Relaxed structures from a DFT study of these cases:
- a 2-atom Ru cluster on α-cristobalite SiO2(101) with 2.4 OSiMe3 and 2.4 OH per nm²
- a single Ru adatom on α-cristobalite SiO2(101) with 2.4 OSiMe3 and 2.4 OH per nm²
- a 3-atom Ru cluster on α-cristobalite SiO2(101) with 2.4 OSiMe3 and 2.4 OH per nm²
- a 4-atom Ru cluster on α-cristobalite SiO2(101) with 2.4 OSiMe3 and 2.4 OH per nm²
- a 5-atom Ru cluster on α-cristobalite SiO2(101) with 2.4 OSiMe3 and 2.4 OH per nm²
- a 6-atom Ru cluster on α-cristobalite SiO2(101) with 2.4 OSiMe3 and 2.4 OH per nm²

They can include metastable forms and reference structures, such as a clean host or a free molecule. Learned potentials proposed many of the starting structures, and made any amorphous part.

A slab (C12H48O64Ru4Si36), relaxed in PBEsol with the first 40 atoms held:
164
Lattice="12.8567 0 0 -2.0524 12.6918 0 0 0 30.6" pbc="T T F"
H 7.08 2.814 2
H 3.353 5.987 2
H -0.375 9.16 2
H 8.755 12.333 2
H 1.73 0.184 2.474
H 10.859 3.357 2.474
H 7.132 6.53 2.474
H 3.405 9.703 2.474
O 5.86 1.102 3.332
O 2.133 4.275 3.332
O 11.262 7.448 3.332
O 7.535 10.621 3.332
Si 6.589 2.542 3.355
Si 2.862 5.715 3.355
Si -0.866 8.888 3.355
Si 8.264 12.061 3.355
Si 2.254 0.294 3.843
O 9.266 0.518 3.774
Si 11.383 3.467 3.843
O 5.539 3.691 3.774
Si 7.656 6.64 3.843
O 1.812 6.864 3.774
Si 3.929 9.813 3.843
O 10.942 10.037 3.774
O 0 2.816 3.898
O 9.129 5.989 3.898
O 5.402 9.162 3.898
O 1.675 12.335 3.898
Si 5.232 0.017 4.345
O 2.383 1.84 4.29
Si 1.505 3.19 4.345
O 11.512 5.013 4.29
Si 10.634 6.363 4.345
O 7.785 8.186 4.29
Si 6.907 9.536 4.345
O 4.058 11.358 4.29
O 7.806 2.577 4.414
O 4.078 5.75 4.414
O 0.351 8.923 4.414
O 9.48 12.096 4.414
Si 9.103 1.715 4.843
O 10.41 2.672 4.883
Si 5.386 4.891 4.867
O 6.685 5.858 4.88
Si 1.648 8.066 4.852
O 2.962 9.014 4.884
Si 10.782 11.234 4.86
O -0.769 12.195 4.883
O 5.251 0.638 5.845
O 1.553 3.815 5.848
O 10.635 7.014 5.847
O 6.95 10.175 5.846
O 8.853 1.049 6.294
O 1.391 7.487 6.343
O 10.611 10.607 6.348
O 5.283 4.305 6.38
O 0.365 2.002 7.3
O 9.494 5.188 7.297
O 5.738 8.351 7.252
Si 6.444 9.806 7.34
Si 4.798 0.297 7.366
Si 1.066 3.455 7.356
Si 10.19 6.647 7.365
O 2.065 11.52 7.372
O 11.08 0.483 7.64
Si 9.614 1.159 7.719
O 3.57 6.904 7.705
Si 2.097 7.573 7.798
Si -1.59 10.744 7.829
O 3.729 1.397 7.881
Si 5.871 4.435 7.895
O -0.009 4.56 7.861
O -0.111 10.087 7.892
O 5.372 10.89 7.891
O 9.114 7.703 7.982
O 9.778 2.714 8.12
O 7.37 3.836 8.064
O 6.09 0.396 8.342
Si 12.515 0.925 8.288
Si 8.945 4.079 8.347
Si 5.025 7.32 8.286
O 2.279 9.095 8.331
O -1.465 12.282 8.296
O 2.306 3.519 8.4
O 5.926 5.982 8.391
O 11.462 6.699 8.367
O 7.672 9.833 8.401
Si 1.389 10.463 8.41
O 8.707 0.382 8.814
Si 3.582 2.648 8.901
O 4.905 3.588 8.874
Si -0.13 5.814 8.874
O 1.204 6.74 8.863
Si 8.957 9.01 8.927
O 10.304 9.919 8.859
Si 5.288 12.196 8.853
O 12.354 1.597 9.747
O 4.938 7.962 9.785
O 9.215 4.542 9.892
H 4.441 8.795 9.858
O 1.459 11.002 9.936
H 10.128 4.382 10.195
O 3.374 2.133 10.418
O -0.379 5.319 10.402
H 0.631 11.412 10.355
O 5.075 11.758 10.399
H 12.091 0.951 10.494
O 8.808 8.718 10.534
H 7.421 2.204 10.716
H 6.522 6.377 10.836
H -0.141 8.367 10.787
H 10.98 7.956 10.888
H 5.705 1.805 10.972
H 3.586 5.107 11.345
H 8.113 5.706 11.274
H 9.566 0.442 11.434
C 6.708 1.743 11.419
C -0.919 7.918 11.43
H 6.274 9.957 11.386
H 0.819 1.994 11.469
Ru 10.209 10.481 11.513
C 7.324 6.404 11.588
H 0.725 3.681 11.811
Si -0.447 6.173 11.849
Si 5.154 12.683 11.787
Si 3.101 2.734 11.946
H 5.038 4.238 11.885
Si 7.915 8.132 11.873
C 3.963 4.378 12.08
H 1.976 6.677 12.067
Ru -0.663 11.252 12.13
C 1.24 2.779 12.172
C 6.47 9.256 12.211
Ru 9.255 12.385 12.181
H 6.719 2.353 12.338
H -0.999 8.541 12.344
C 8.998 0.081 12.351
H 5.563 8.646 12.35
H 10.164 5.261 12.486
H 6.896 6.05 12.542
Ru 0.493 0.48 12.737
C 1.193 6.273 12.727
H 3.08 11.714 12.711
H 7.273 11.759 12.693
C 11.184 5.242 12.901
H 11.497 4.188 12.983
H 3.85 4.819 13.083
H 1.544 5.317 13.138
H 6.646 9.832 13.132
C 4.121 11.804 13.056
H 3.174 0.579 13.154
H 9.093 0.801 13.182
H 4.788 1.361 13.205
C 3.708 1.55 13.245
H 0.944 2.63 13.242
H 4.516 10.788 13.214
H 9.892 7.473 13.281
C 9.056 8.182 13.35
H 9.47 9.196 13.537
H 1.07 6.978 13.567
H 11.143 5.653 13.923
H 4.122 12.327 14.025
H 3.467 1.961 14.241
H 8.453 7.911 14.236

A slab (C12H48O64Ru4Si36), relaxed in rev-vdW-DF2 with the first 40 atoms held:
164
Lattice="12.8567 0 0 -2.0524 12.6918 0 0 0 30.6" pbc="T T F"
H 7.08 2.814 2
H 3.353 5.987 2
H -0.375 9.16 2
H 8.755 12.333 2
H 1.73 0.184 2.474
H 10.859 3.357 2.474
H 7.132 6.53 2.474
H 3.405 9.703 2.474
O 5.86 1.102 3.332
O 2.133 4.275 3.332
O 11.262 7.448 3.332
O 7.535 10.621 3.332
Si 6.589 2.542 3.355
Si 2.862 5.715 3.355
Si -0.866 8.888 3.355
Si 8.264 12.061 3.355
Si 2.254 0.294 3.843
O 9.266 0.518 3.774
Si 11.383 3.467 3.843
O 5.539 3.691 3.774
Si 7.656 6.64 3.843
O 1.812 6.864 3.774
Si 3.929 9.813 3.843
O 10.942 10.037 3.774
O 0 2.816 3.898
O 9.129 5.989 3.898
O 5.402 9.162 3.898
O 1.675 12.335 3.898
Si 5.232 0.017 4.345
O 2.383 1.84 4.29
Si 1.505 3.19 4.345
O 11.512 5.013 4.29
Si 10.634 6.363 4.345
O 7.785 8.186 4.29
Si 6.907 9.536 4.345
O 4.058 11.358 4.29
O 7.806 2.577 4.414
O 4.078 5.75 4.414
O 0.351 8.923 4.414
O 9.48 12.096 4.414
Si 9.101 1.712 4.849
O 10.412 2.671 4.892
Si 5.386 4.889 4.87
O 6.687 5.858 4.89
Si 1.646 8.063 4.859
O 2.963 9.014 4.894
Si 10.78 11.23 4.868
O -0.767 12.193 4.892
O 5.24 0.65 5.844
O 1.558 3.824 5.849
O 10.63 7.03 5.843
O 6.949 10.186 5.846
O 8.853 1.031 6.297
O 1.381 7.467 6.346
O 5.273 4.279 6.374
O 10.605 10.591 6.356
O 5.73 8.339 7.23
O 0.373 1.98 7.276
O 9.495 5.176 7.273
Si 6.426 9.803 7.334
Si 4.775 0.291 7.359
Si 1.056 3.448 7.352
Si 10.174 6.649 7.358
O 2.051 11.502 7.352
O 11.087 0.45 7.653
Si 9.618 1.133 7.724
O 3.571 6.864 7.697
O -0.04 4.542 7.847
Si 2.098 7.542 7.8
Si -1.598 10.714 7.843
O 3.687 1.376 7.883
Si 5.882 4.406 7.884
O -0.117 10.049 7.913
O 5.335 10.879 7.879
O 7.381 3.796 8.043
O 9.082 7.694 7.976
O 9.799 2.692 8.117
O 6.068 0.402 8.339
Si 12.531 0.908 8.281
Si 8.958 4.059 8.33
Si 5.032 7.294 8.267
O 2.289 9.07 8.328
O -1.451 12.257 8.311
O 2.288 3.521 8.413
O 5.949 5.961 8.368
O 11.45 6.704 8.362
O 7.647 9.838 8.408
Si 1.394 10.439 8.403
O 8.698 0.358 8.814
Si 5.264 12.188 8.848
Si 3.569 2.638 8.9
O 4.907 3.563 8.859
Si -0.152 5.798 8.866
O 1.199 6.71 8.867
Si 8.924 8.996 8.94
O 10.282 9.902 8.877
O 12.386 1.612 9.732
O 4.942 7.936 9.769
O 9.228 4.543 9.872
H 4.432 8.761 9.857
O 1.491 10.989 9.93
H 10.124 4.337 10.197
O 3.385 2.141 10.432
O -0.408 5.296 10.393
H 0.709 11.448 10.356
O 5.037 11.759 10.396
H 12.123 0.999 10.491
O 8.75 8.679 10.536
H 7.483 2.177 10.624
H 6.619 6.241 10.746
H -0.288 8.332 10.737
H 5.745 1.912 10.878
H 10.854 7.858 10.862
H 3.524 5.235 11.022
C 6.734 1.795 11.336
C -1.044 7.872 11.394
H 6.191 9.91 11.365
H 9.485 0.429 11.545
H 8.126 5.639 11.459
H 0.93 1.989 11.602
H 0.73 3.702 11.554
H 5.022 4.453 11.562
C 7.298 6.34 11.603
Ru 10.334 10.51 11.563
Si 7.116 0.021 11.772
C 3.958 4.592 11.803
Si -0.501 6.15 11.844
Si 3.132 2.919 11.892
Si 7.845 8.094 11.866
H 1.913 6.72 12.02
C 1.271 2.932 12.116
H 6.786 2.436 12.231
C 6.366 9.194 12.178
Ru 9.245 12.363 12.222
H -1.13 8.503 12.299
H 5.463 8.572 12.274
Ru -0.595 11.369 12.307
C 8.885 0.057 12.428
H 10.133 5.199 12.507
H 6.738 6.045 12.507
H 2.889 11.847 12.529
C 1.143 6.344 12.711
H 3.894 5.13 12.761
H 7.142 11.739 12.764
Ru 0.413 0.544 12.906
H 11.476 4.119 12.948
C 11.159 5.174 12.903
C 3.899 11.882 12.966
H 6.498 9.751 13.118
H 4.225 10.847 13.14
H 0.962 2.978 13.179
H 1.516 5.428 13.184
H 8.974 0.767 13.266
H 3.384 0.904 13.318
C 3.802 1.924 13.323
H 4.895 1.856 13.345
H 9.805 7.495 13.339
C 8.943 8.171 13.382
H 1.011 7.103 13.5
H 9.308 9.192 13.594
H 11.132 5.558 13.934
H 3.842 12.395 13.936
H 8.322 7.864 14.242
H 3.474 2.404 14.26

A slab (C12H48O64Ru5Si36), relaxed in r2SCAN+rVV10 with the first 40 atoms held:
165
Lattice="12.8567 0 0 -2.0524 12.6918 0 0 0 30.6" pbc="T T F"
H 7.08 2.814 2
H 3.353 5.987 2
H -0.375 9.16 2
H 8.755 12.333 2
H 1.73 0.184 2.474
H 10.859 3.357 2.474
H 7.132 6.53 2.474
H 3.405 9.703 2.474
O 5.86 1.102 3.332
O 2.133 4.275 3.332
O 11.262 7.448 3.332
O 7.535 10.621 3.332
Si 6.589 2.542 3.355
Si 2.862 5.715 3.355
Si -0.866 8.888 3.355
Si 8.264 12.061 3.355
Si 2.254 0.294 3.843
O 9.266 0.518 3.774
Si 11.383 3.467 3.843
O 5.539 3.691 3.774
Si 7.656 6.64 3.843
O 1.812 6.864 3.774
Si 3.929 9.813 3.843
O 10.942 10.037 3.774
O 0 2.816 3.898
O 9.129 5.989 3.898
O 5.402 9.162 3.898
O 1.675 12.335 3.898
Si 5.232 0.017 4.345
O 2.383 1.84 4.29
Si 1.505 3.19 4.345
O 11.512 5.013 4.29
Si 10.634 6.363 4.345
O 7.785 8.186 4.29
Si 6.907 9.536 4.345
O 4.058 11.358 4.29
O 7.806 2.577 4.414
O 4.078 5.75 4.414
O 0.351 8.923 4.414
O 9.48 12.096 4.414
Si 9.105 1.728 4.825
Si 5.375 4.892 4.849
Si 1.648 8.064 4.844
O 10.412 2.672 4.863
O 6.679 5.845 4.864
O 2.952 9.018 4.867
Si 10.778 11.236 4.855
O -0.771 12.185 4.864
O 5.302 0.608 5.847
O 1.601 3.807 5.832
O 10.667 7.019 5.821
O 6.865 10.128 5.863
O 8.876 1.139 6.296
O 5.167 4.299 6.334
O 1.427 7.464 6.325
O 10.577 10.667 6.356
O 9.407 5.168 7.137
O 0.437 1.905 7.198
Si 4.798 0.249 7.332
Si 1.081 3.383 7.296
Si 10.139 6.604 7.288
O 2.045 11.477 7.306
O 5.716 8.328 7.388
Si 6.409 9.787 7.383
O 11.05 0.627 7.705
Si 9.571 1.261 7.739
O -0.059 4.434 7.737
O 3.692 1.336 7.771
O 7.284 3.756 7.835
Si 5.793 4.375 7.822
O 3.531 6.893 7.84
Si 2.041 7.502 7.817
O 9.082 7.687 7.84
O -0.174 10.145 7.871
Si -1.681 10.733 7.858
O 5.368 10.876 7.98
O 9.693 2.795 8.246
Si 8.801 4.141 8.233
Si 12.526 0.961 8.27
O 11.378 6.554 8.317
Si 1.344 10.429 8.307
O 6 0.297 8.406
O 2.271 3.438 8.386
O 5.893 5.9 8.352
Si 5.009 7.263 8.385
O 2.133 9.033 8.35
O 7.694 9.838 8.36
O -1.595 12.25 8.415
O 8.641 0.427 8.733
Si 3.554 2.552 8.831
O 4.864 3.5 8.809
Si -0.212 5.665 8.77
O 1.102 6.613 8.777
O 10.27 9.834 8.841
Si 8.927 8.932 8.866
Si 5.275 12.202 8.909
O 12.496 1.656 9.732
O 8.931 4.79 9.715
H 12.195 2.567 9.818
O 5.015 7.852 9.882
O 1.443 11.016 9.852
H 8.322 5.495 9.956
H 1.239 11.944 10.03
O -0.431 5.03 10.234
O 3.363 1.904 10.287
O 8.65 8.381 10.345
H 4.239 7.953 10.47
O 5.22 11.953 10.502
H 8.201 2.511 10.609
H -0.367 8.005 10.673
H 10.302 0.568 10.786
H 6.498 2.081 10.761
H 10.762 7.673 10.894
H 6.636 6.158 11.084
H 6.215 9.845 11.097
C 7.469 2.033 11.261
H 3.543 4.808 11.283
C -1.112 7.565 11.345
C 9.827 0.101 11.648
Si 7.97 0.274 11.657
H 0.839 3.045 11.685
H 5.06 4.04 11.748
Si -0.634 5.811 11.693
H 1.674 6.378 11.708
Ru 2.027 9.798 11.651
H 8.08 11.743 11.669
Si 7.92 8.159 11.812
Si 3.225 2.403 11.876
C 7.285 6.413 11.927
C 3.995 4.102 11.986
H 8.08 5.671 12.022
C 6.492 9.346 12.026
H 10.112 4.627 12.081
H 1.018 1.365 12.168
H 7.406 2.637 12.171
C 1.419 2.371 12.316
H -1.07 8.158 12.263
H 5.683 8.605 12.344
H 10.237 0.575 12.547
C 1.044 5.907 12.509
Ru 4.071 9.582 12.644
H 5.225 1.247 12.708
C 11.015 4.798 12.671
H 3.84 0.158 12.762
H 1.479 4.958 12.813
H 6.662 6.331 12.824
H 6.721 10.076 12.802
C 4.158 1.195 12.921
H 11.445 3.822 12.91
H 3.904 4.527 12.99
Ru 2.477 7.734 13.017
H 9.65 9.427 13.062
C 9.113 8.486 13.202
H 9.846 7.691 13.329
H 4.314 12.022 13.347
H 1.262 2.647 13.362
H 0.881 6.568 13.406
C 5.307 12.488 13.351
H 10.736 5.28 13.61
Ru 1.051 9.67 13.658
H 5.987 11.798 13.854
H 7.292 0.689 13.98
H 4.024 1.413 13.984
H 8.541 8.564 14.132
Ru 3.065 9.456 14.646

A slab (C12H48O64Ru5Si36, net moment 2 μB), relaxed in r2SCAN+rVV10 with the first 40 atoms held:
165
Lattice="12.8567 0 0 -2.0524 12.6918 0 0 0 30.6" pbc="T T F"
H 7.08 2.814 2
H 3.353 5.987 2
H -0.375 9.16 2
H 8.755 12.333 2
H 1.73 0.184 2.474
H 10.859 3.357 2.474
H 7.132 6.53 2.474
H 3.405 9.703 2.474
O 5.86 1.102 3.332
O 2.133 4.275 3.332
O 11.262 7.448 3.332
O 7.535 10.621 3.332
Si 6.589 2.542 3.355
Si 2.862 5.715 3.355
Si -0.866 8.888 3.355
Si 8.264 12.061 3.355
Si 2.254 0.294 3.843
O 9.266 0.518 3.774
Si 11.383 3.467 3.843
O 5.539 3.691 3.774
Si 7.656 6.64 3.843
O 1.812 6.864 3.774
Si 3.929 9.813 3.843
O 10.942 10.037 3.774
O 0 2.816 3.898
O 9.129 5.989 3.898
O 5.402 9.162 3.898
O 1.675 12.335 3.898
Si 5.232 0.017 4.345
O 2.383 1.84 4.29
Si 1.505 3.19 4.345
O 11.512 5.013 4.29
Si 10.634 6.363 4.345
O 7.785 8.186 4.29
Si 6.907 9.536 4.345
O 4.058 11.358 4.29
O 7.806 2.577 4.414
O 4.078 5.75 4.414
O 0.351 8.923 4.414
O 9.48 12.096 4.414
Si 9.102 1.724 4.834
Si 5.377 4.895 4.839
Si 1.646 8.066 4.843
O 10.411 2.669 4.867
O 6.683 5.846 4.865
O 2.956 9.012 4.867
Si 10.779 11.234 4.862
O -0.774 12.191 4.865
O 5.246 0.628 5.837
O 1.574 3.801 5.843
O 10.708 6.992 5.836
O 6.922 10.159 5.843
O 8.855 1.145 6.314
O 5.175 4.306 6.324
O 1.405 7.472 6.324
O 10.606 10.649 6.363
O 9.612 5.073 7.198
O 5.806 8.258 7.244
Si 4.832 0.208 7.342
O 0.536 1.867 7.266
Si 1.156 3.357 7.336
Si 10.255 6.553 7.321
Si 6.472 9.728 7.334
O 2.144 11.415 7.314
O 11.095 0.626 7.586
Si 9.595 1.185 7.742
O 7.378 3.795 7.709
O 3.592 6.902 7.674
Si 5.873 4.362 7.776
Si 2.101 7.514 7.778
O 3.747 1.259 7.905
O 0.023 4.375 7.884
O 9.149 7.583 7.879
O -0.121 10.125 7.871
Si -1.633 10.686 7.865
O 5.384 10.758 7.94
Si 8.869 4.091 8.248
O 6.148 0.311 8.271
Si 12.537 0.915 8.261
O 9.672 2.69 8.348
Si 5.061 7.238 8.256
O 7.742 9.755 8.324
O 2.406 3.439 8.355
O 5.927 5.877 8.353
O 11.504 6.553 8.351
O 2.19 9.014 8.368
Si 1.392 10.437 8.373
O -1.618 12.199 8.447
O 8.76 0.242 8.739
O 5.017 3.439 8.768
Si -0.087 5.672 8.841
O 1.239 6.591 8.785
O 10.314 9.753 8.831
Si 5.316 12.11 8.826
Si 3.67 2.553 8.861
Si 8.964 8.855 8.872
O 12.368 1.626 9.716
H 11.949 2.495 9.712
O 8.9 4.729 9.74
O 4.983 7.844 9.76
O 1.487 11.151 9.808
H 8.422 5.55 9.901
H 4.422 8.616 9.889
O 8.644 8.283 10.336
O 3.51 2.14 10.405
O -0.266 5.148 10.359
O 5.095 11.784 10.386
H 7.857 2.169 10.457
H 0.828 10.96 10.526
H 2.93 5.245 10.741
H 6.16 1.997 10.915
H -0.235 8.085 10.916
H 10.862 7.78 10.954
H 4.612 4.82 11.067
H 6.724 6.271 11.193
H 5.891 9.728 11.216
C 7.186 1.841 11.255
H 7.69 11.734 11.364
H 1.323 1.613 11.506
C 3.596 4.774 11.469
C -1.062 7.623 11.492
H 0.641 3.248 11.622
Si 7.502 0.06 11.69
H 9.895 0.772 11.707
Ru 10.422 11.209 11.665
Si 3.171 2.99 11.784
Si -0.615 5.843 11.823
Si 7.923 8.345 11.849
H 10.092 4.639 11.857
H 8.243 5.851 12.021
C 7.399 6.543 12.012
H 7.37 2.497 12.111
C 1.364 2.591 12.101
C 6.275 9.267 12.121
C 7.295 12.585 12.057
Ru -0.638 9.957 12.159
H 3.58 5.37 12.383
H -1.147 8.067 12.522
H 5.536 8.549 12.495
Ru 0.584 0.31 12.61
C 10.885 4.831 12.582
H 1.627 6.587 12.561
Ru 8.451 10.598 12.589
H 3.3 12.199 12.661
H 11.284 3.864 12.905
H 6.847 6.389 12.943
H 6.308 10.058 12.895
C 0.838 5.957 12.976
H 5.215 2.473 13.111
Ru 0.347 11.75 13.114
C 4.324 12.179 13.056
H 7.518 12.485 13.137
C 4.14 2.334 13.225
H 1.139 2.5 13.175
H 1.271 4.997 13.253
H 9.895 7.931 13.321
H 3.943 1.266 13.366
C 9.012 8.558 13.424
H 4.527 11.159 13.381
H 10.452 5.315 13.461
H 9.463 9.544 13.792
H 6.417 0.144 13.928
H 0.486 6.439 13.894
H 3.824 2.848 14.138
H 8.41 8.2 14.264

A slab (C12H48O64Ru5Si36, net moment 2 μB), relaxed in r2SCAN+rVV10 with the first 40 atoms held:
165
Lattice="12.8567 0 0 -2.0524 12.6918 0 0 0 30.6" pbc="T T F"
H 7.08 2.814 2
H 3.353 5.987 2
H -0.375 9.16 2
H 8.755 12.333 2
H 1.73 0.184 2.474
H 10.859 3.357 2.474
H 7.132 6.53 2.474
H 3.405 9.703 2.474
O 5.86 1.102 3.332
O 2.133 4.275 3.332
O 11.262 7.448 3.332
O 7.535 10.621 3.332
Si 6.589 2.542 3.355
Si 2.862 5.715 3.355
Si -0.866 8.888 3.355
Si 8.264 12.061 3.355
Si 2.254 0.294 3.843
O 9.266 0.518 3.774
Si 11.383 3.467 3.843
O 5.539 3.691 3.774
Si 7.656 6.64 3.843
O 1.812 6.864 3.774
Si 3.929 9.813 3.843
O 10.942 10.037 3.774
O 0 2.816 3.898
O 9.129 5.989 3.898
O 5.402 9.162 3.898
O 1.675 12.335 3.898
Si 5.232 0.017 4.345
O 2.383 1.84 4.29
Si 1.505 3.19 4.345
O 11.512 5.013 4.29
Si 10.634 6.363 4.345
O 7.785 8.186 4.29
Si 6.907 9.536 4.345
O 4.058 11.358 4.29
O 7.806 2.577 4.414
O 4.078 5.75 4.414
O 0.351 8.923 4.414
O 9.48 12.096 4.414
Si 9.102 1.721 4.838
Si 5.376 4.891 4.849
Si 1.651 8.073 4.831
O 10.41 2.669 4.867
O 6.682 5.844 4.866
O 2.959 9.017 4.866
Si 10.781 11.235 4.856
O -0.774 12.193 4.864
O 1.508 3.814 5.843
O 10.656 7.001 5.828
O 6.962 10.15 5.845
O 5.273 0.603 5.853
O 8.866 1.131 6.317
O 5.174 4.3 6.338
O 1.425 7.481 6.304
O 10.624 10.637 6.35
O 9.544 5.074 7.206
O 5.852 8.244 7.24
O 0.492 1.864 7.259
Si 1.097 3.359 7.339
Si 10.217 6.541 7.309
Si 6.506 9.717 7.333
O 2.111 11.418 7.313
Si 4.831 0.198 7.357
O 11.076 0.59 7.645
O 3.631 6.914 7.662
Si 2.13 7.499 7.748
Si 9.581 1.174 7.76
O 7.341 3.741 7.755
Si 5.847 4.348 7.807
Si -1.606 10.683 7.846
O 3.76 1.281 7.887
O 9.128 7.571 7.911
O -0.102 10.101 7.88
O 5.4 10.752 7.893
O -0.042 4.319 7.976
O 6.109 0.245 8.35
Si 12.538 0.893 8.272
O 9.664 2.683 8.344
O 2.38 3.455 8.309
Si 8.838 4.07 8.266
O 11.502 6.549 8.273
Si 5.096 7.24 8.261
O 5.941 5.868 8.364
O 2.201 8.989 8.375
O 7.749 9.747 8.363
Si 1.412 10.414 8.379
O -1.58 12.193 8.417
O 1.261 6.526 8.679
O 8.717 0.257 8.762
O 4.959 3.465 8.819
Si -0.11 5.688 8.843
O 10.334 9.766 8.809
Si 5.316 12.057 8.842
Si 3.615 2.565 8.852
Si 9.001 8.865 8.878
O 12.428 1.54 9.757
H 12.063 2.428 9.829
O 8.872 4.695 9.764
O 5.031 7.854 9.763
H -0.343 8.199 9.799
O 1.524 11.143 9.81
H 8.517 5.58 9.888
H 4.53 8.664 9.904
O 3.34 2.107 10.36
O -0.284 5.41 10.415
O 8.768 8.355 10.382
O 5.172 11.6 10.386
H 1.33 10.705 10.67
H 7.494 2.018 10.786
H 2.384 6.331 10.809
C -0.599 8.128 10.854
H 11.17 8.13 10.931
H 5.86 1.523 11.219
H -0.366 9.169 11.279
H 9.9 0.2 11.353
H 0.881 3.736 11.392
C 6.902 1.5 11.546
Si 0.055 6.549 11.64
H 6.439 9.687 11.693
C 1.935 6.557 11.777
Si 5.462 12.455 11.777
H 0.501 2.109 11.947
Si 2.931 2.435 11.914
H 4.143 4.581 11.96
Si 8.424 8.231 11.989
H 2.641 0.07 12.08
C 1.168 2.959 12.1
H 7.695 5.877 12.059
H 9.459 5.963 12.113
H 5.974 8.043 12.089
H 2.487 7.476 12.155
C 7.276 12.473 12.186
C 6.696 8.829 12.316
Ru 1.065 8.785 12.43
H 7.67 11.48 12.401
H 6.995 2.074 12.471
H 2.238 5.805 12.508
C 8.542 6.439 12.464
H 9.869 10.22 12.514
C 4.112 3.698 12.604
H 3.507 11.34 12.602
H 5.127 3.306 12.67
C 3.085 0.798 12.817
H 11.552 4.861 12.864
H 4.13 0.54 13.01
H 10.627 8.691 13.035
C 9.668 9.251 12.977
H 9.512 0.41 13.062
H 1.004 3.346 13.109
C -0.819 5.807 13.117
C 4.472 11.571 13.113
Ru 0.707 11.13 13.318
H 6.584 9.107 13.367
H 4.984 10.648 13.403
H 11.292 6.485 13.533
H 3.806 4.024 13.602
H 8.508 6.331 13.552
H 2.535 0.867 13.763
H -0.088 5.624 13.909
H 9.283 9.419 13.987
Ru 2.552 10.114 14.011
H 4.32 12.216 13.982
Ru -0.556 9.453 14.243
Ru 1.297 8.481 14.999
